Calculations on gaseous SbCl3(SMe2)⁻ (doublet, anion of: trichloro(dimethyl sulfide)antimony) with ωB97X-D3(BJ) yield a distance from the Sb centre to the nearest ligand Cl atom of 2.401 Å, a longest center-to-ligand Sb–Cl distance of 2.610 Å, a distance between the antimony and sulfur atoms of 3.282 Å, a smallest Cl–Sb–Cl bond angle of 93 °, a maximum Cl-Sb-Cl angle of 168 ° and a smallest chlorine–antimony–sulfur angle of 82 °.